crystal & space group & theory & remark & result \\
\hline
ordered Hf0.5Ti1.5N & Amm2, #38 & GGA-PBE & - & DOS within ~0.2 eV of EF 0.482 states/eV per atom \\
ordered Zr0.75Ti0.25N & Pm-3m, #221 & DFT-LDA & - & DOS within ~0.2 eV of EF 0.397 states/eV per atom \\
Zr2TiN3 & P-3m1 & GGA-PBEsol & - & DOS within ~0.2 eV of EF 0.338 states/eV per atom; free-carrier plasma energy in the c direction 7.398 eV; bulk resistivity × MFP, directional mean 8.129 10⁻¹⁶ Ω m²; product of resistivity and electron mean free path in the ab plane 8.237 10⁻¹⁶ Ω m²; ρ0 × λ (∥ c) 7.920 10⁻¹⁶ Ω m² \\
L12 LaPd3 & Pm-3m & GGA-PBE & doubtful & DOS within ~0.2 eV of EF 0.244 states/eV per atom \\
ordered W0.5Mo0.5N & Pmm2, #25 & DFT-LDA & - & DOS within ~0.2 eV of EF 0.509 states/eV per atom; average Fermi velocity 5.599 10⁵ m/s; orientationally averaged unscreened plasma frequency 7.078 eV; bulk resistivity × MFP, directional mean 6.174 10⁻¹⁶ Ω m² \\
TiTaC & R3m, #160 & WC & - & DOS within ~0.2 eV of EF 0.690 states/eV per atom; average Fermi velocity 3.534 10⁵ m/s \\
VSi3 & I4/mmm, #139 & DFT-LDA & - & DOS within ~0.2 eV of EF 0.758 states/eV per atom \\
WC-type MoP & - & r2SCAN meta-GGA & - & DOS within ~0.2 eV of EF 0.372 states/eV per atom; average Fermi velocity 6.397 10⁵ m/s; orientationally averaged unscreened plasma frequency 5.503 eV; ab-plane unscreened plasma frequency 5.183 eV; free-carrier plasma energy in the c direction 6.092 eV; bulk resistivity × MFP, directional mean 11.45 10⁻¹⁶ Ω m² \\